Simulation summary

Compound  Method  Remark  BDE at 0 K [eV]
gas-phase dissociation MoO2Cl(OMe) → MoOCl(OMe) + O  r2SCAN-D4//ωB97X-D3(BJ)  not checked against measurements  6.64